Calculated properties

| Compound | Theory | Remark | Harmonic heat capacity (100 K) [J/(g K)] | Harmonic heat capacity (150 K) [J/(g K)] | Harmonic heat capacity (200 K) [J/(g K)] | Harmonic heat capacity (250 K) [J/(g K)] | Harmonic heat capacity (300 K) [J/(g K)] | Harmonic heat capacity (400 K) [J/(g K)] |
|---|---|---|---|---|---|---|---|---|
| amorphous Sb30Te70 | r2SCAN+rVV10 | a learned potential made the glass | 0.169 | 0.184 | 0.190 | 0.193 | 0.194 | 0.196 |